DFT results

Formula; Symmetry; Theory; Mean density of states in a window of roughly ±0.2 eV centred on E_F [states/eV per atom]
HfCuIn; P6_3/mmc; WC; 0.768